Computed values

Task: estimate the PBE+D3(BJ)+SOC result for cubic InLaSr$_{2}$ [Fm-3m, #225] (remark: doubtful: it includes the strain energy of another functional's geometry).
Answer: energy of mixing from Sr3In and La3In in the Fm-3m structure 189.2 meV/atom